formula, symmetry, system, experiment, theory, result
cesium hexachloroplumbate(IV), Fm-3m, (1 1 1) facet, -, band alignment in G0W0 (on r2SCAN's bands), "IP (G0W0) 8.71 eV; E_vac − E_CBM (G0W0, most stable face) 5.12 eV"
FeOCl-type zirconium nitride chloride(0 0 1) surface, -, -, -, band alignment in G0W0 (on r2SCAN's bands), "IP (G0W0) 7.49 eV; E_vac − E_CBM (G0W0, most stable face) 4.31 eV"
Tl5GaS4(0 0 1) surface, P-1, -, -, band alignment in G0W0 (on r2SCAN's bands), "IP (G0W0) 5.13 eV; E_vac − E_CBM (G0W0, most stable face) 3.28 eV"
zincblende gallium arsenide(1 1 0) surface, F-43m, -, "ionisation energy 5.49 eV ((110) face, photothreshold), electron affinity 4.07 eV (single crystal, (110) face, photoelectric threshold minus gap)", band alignment in G0W0 (on r2SCAN's bands), "IP (G0W0) 5.74 eV; E_vac − E_CBM (G0W0, most stable face) 4.17 eV"
stibioclaudetite (SbAsO3), -, (0 1 0) facet, -, band alignment in G0W0 (on r2SCAN's bands), "IP (G0W0) 7.09 eV; E_vac − E_CBM (G0W0, most stable face) 1.97 eV"
PbHfF8(0 0 1) surface, P4/mmm, -, -, band alignment in G0W0 (on r2SCAN's bands), "IP (G0W0) 13.17 eV; E_vac − E_CBM (G0W0, most stable face) 7.53 eV"
lithium hexafluoroplumbate(0001) surface, P-31m, -, -, band alignment in G0W0 (on r2SCAN's bands), "IP (G0W0) 12.28 eV; E_vac − E_CBM (G0W0, most stable face) 5.07 eV"
Tl2TeI4, I4/mmm, (101) surface, -, band alignment in G0W0 (on r2SCAN's bands), "IP (G0W0) 6.34 eV; E_vac − E_CBM (G0W0, most stable face) 3.99 eV"
thallium tantalum selenide(1 1 0) surface, I-43m, -, -, band alignment in G0W0 (on r2SCAN's bands), "IP (G0W0) 6.15 eV; E_vac − E_CBM (G0W0, most stable face) 3.02 eV"
aluminum arsenite(0001) surface, R-3, -, -, band alignment in G0W0 (on r2SCAN's bands), IP (G0W0) 7.61 eV; EA (G0W0) 1.13 eV
SrBiSbO6, P312, (0001) surface, -, band alignment in G0W0 (on r2SCAN's bands), "IP (G0W0) 6.60 eV; E_vac − E_CBM (G0W0, most stable face) 2.67 eV"
ordered AlSe0.5S0.5(0 0 1) surface, P2/m, -, -, band alignment in G0W0 (on r2SCAN's bands), "IP (G0W0) 6.63 eV; E_vac − E_CBM (G0W0, most stable face) 4.03 eV"